DFT results

amorphous Si3N4 with 4.3 NH2 and 4.3 NH per nm², reaction [C2H3O2]* + Hf(MeCp)2Me(OMe) → Me* + [C2H3O2]Hf(MeCp)2(OMe) (Hf(MeCp)2Me(OMe) = methoxo(methyl)bis(methylcyclopentadienyl)hafnium) at a full inhibitor layer of acetic acid (bound by AcOH + NH2* → C2H3O2* + NH3; 4.3 per nm²), 1.16 nm² cell; optB88-vdW//r²SCAN+rVV10 (remark: not checked against measurements; an unconfirmed saddle; its edge-sharing tetrahedra may be unusually reactive; one patch of a glass that a learned potential made; the slab has a lower form); transition-state energy (relative to the separated reactants): 1.83 eV; activation barrier (from the adsorbed state): 2.94 eV
bare W(110), reaction [C2H3O2]* + AlMe2(OiPr) → Me* + [C2H3O2]AlMe(OiPr)* (AlMe2(OiPr) = isopropoxodimethylaluminium) at a full inhibitor layer of acetic acid (bound by AcOH → C2H3O2* + ½ H2; 7.4 per nm²), less one molecule per cell,, 1.48 nm² cell; rev-vdW-DF2//r²SCAN+rVV10 (remark: not checked against measurements); transition-state energy (relative to the separated reactants): 1.99 eV; activation barrier (from the adsorbed state): 2.36 eV; reaction energy (from the separated reactants to the adsorbed products): 1.24 eV
clean (0001) facet of Ru, reaction SiH2(NEt2)2 → SiH(NEt2)2* + H* (SiH2(NEt2)2 = bis(diethylamino)silane) at a full inhibitor layer of (dimethylamino)trimethylsilane (bound by SiMe3(NMe2) → SiC5H14N* + ½ H2; 1.9 per nm²), less one molecule per cell,, 1.57 nm² cell; r²SCAN+rVV10 (remark: not checked against measurements; the inhibitors move aside, over an unknown barrier); transition-state energy (relative to the separated reactants): -3.84 eV; activation barrier (from the adsorbed state): 0.02 eV; reaction energy (from the separated reactants to the adsorbed products): -3.93 eV
non-crystalline SiO2 with 4.1 surface OH groups per square nanometer, reaction [C5H9O2]* + Mo(CO)6 → [C5H9O2]Mo(CO)5* + CO at a full inhibitor layer of pivalic acid (bound by tBuCOOH + OH* → C5H9O2* + H2O; 2.8 per nm²), less one molecule per cell,, 1.45 nm² cell; ωB97M-V//r²SCAN+rVV10 (remark: not checked against measurements; an unconfirmed saddle; one patch of a glass that a learned potential made; the slab has a lower form); transition-state energy (relative to the separated reactants): 0.58 eV; activation barrier (from the adsorbed state): 1.30 eV
non-crystalline Al2O3 with 7.2 surface OH groups per square nanometer, reaction Mo(MeCp)(CO)2(NO) → Mo(MeCp)(CO)(NO)* + CO (Mo(MeCp)(CO)2(NO) = dicarbonyl(methylcyclopentadienyl)(nitrosyl)molybdenum) at a full inhibitor layer of acetic acid (bound by AcOH + OH* → C2H3O2* + H2O; 5.4 per nm²), less one molecule per cell,, 1.11 nm² cell; rev-vdW-DF2//r²SCAN+rVV10 (remark: not checked against measurements; one patch of a glass that a learned potential made; the reference layer relaxed to a lower form; the slab has a lower form); transition-state energy (relative to the separated reactants): 2.43 eV; activation barrier (from the adsorbed state): 3.21 eV; shift of the transition-state energy by the inhibitor (inhibited less uninhibited surface, each at its best site): 2.09 eV; reaction energy (from the separated reactants to the adsorbed products): 1.47 eV; reaction energy (from the separated reactants to the separated products): 1.64 eV
monoclinic ZrO2(-111), hydroxylated (4.5 bridging OH per nm²), reaction [C5H7O2]* + Ru(tmm)(CO)3 → [C5H7O2]Ru(tmm)(CO)2* + CO (Ru(tmm)(CO)3 = tricarbonyl(trimethylenemethane)ruthenium) at a full inhibitor layer of acetylacetone (enol) (bound by Hacac + OH* → C5H7O2* + H2O; 3.0 per nm²), 1.33 nm² cell; ωB97M-V//r²SCAN+rVV10 (remark: not checked against measurements; from a constrained structure, not a true saddle); transition-state energy (relative to the separated reactants): 4.58 eV; activation barrier (from the adsorbed state): 5.11 eV
non-crystalline HfO2 with 6.7 surface OH groups per square nanometer, reaction HfCl4 → HfCl3* + Cl* at a full inhibitor layer of benzenethiol (bound by PhSH + OH* → C6H5S* + H2O; 4.2 per nm²), less one molecule per cell,, 1.19 nm² cell; r²SCAN+rVV10 (remark: not checked against measurements; one patch of a glass that a learned potential made; the top may be a constrained point on the way into the layer); transition-state energy (relative to the separated reactants): -0.46 eV; activation barrier (from the adsorbed state): 0.88 eV; shift of the transition-state energy by the inhibitor (inhibited less uninhibited surface, each at its best site): 1.81 eV
amorphous TiO2 with 4.1 OH per nm², reaction O-[C5H13O2Si]* + MoCl5 → O-MoCl4* + [C5H13O2Si]Cl* at a full inhibitor layer of trimethoxy(propyl)silane (bound by Si(nPr)(OMe)3 + H* → SiC5H13O2* + CH4O; 2.0 per nm²), less one molecule per cell,, 1.46 nm² cell; rev-vdW-DF2//r²SCAN+rVV10 (remark: not checked against measurements; from a constrained structure, not a true saddle; one patch of a glass that a learned potential made; the true top may be higher); transition-state energy (relative to the separated reactants): 0.03 eV; activation barrier (from the adsorbed state): 1.35 eV
clean (100)-oriented TiN surface, reaction [C4H12NSi]* + Mo(NMe2)4 → NMe2* + [C4H12NSi]Mo(NMe2)3* (Mo(NMe2)4 = tetrakis(dimethylamido)molybdenum) at a full inhibitor layer of bis(dimethylamino)dimethylsilane (bound by SiMe2(NMe2)2 → SiC4H12N* + C2H6N*; 1.1 per nm²), 1.78 nm² cell; rev-vdW-DF2//r²SCAN+rVV10 (remark: not checked against measurements; a higher saddle may lie on the way; from a constrained structure, not a true saddle); transition-state energy (relative to the separated reactants): 3.56 eV